crystal	symmetry	case	measured	theory	remark	result
cubic NbNiSi	F-43m	Zr incorporated on the Nb sublattice, 1 out of 8	-	PBE	-	ΔE_sub -1.4 eV
cubic O2Sn	Pa-3	(001) facet, 7.7 Å thin film	O2Sn (P42/mnm): electron affinity = 4.5 eV	PBEsol	-	EA 6.4 eV
Ga2Al2AsP3	Fmm2	-	-	PW91	-	average volume per atom 22 Å³/atom
trigonal C2SiTi	P3m1	-	-	LDA	doubtful	electron band mass 0.25 m0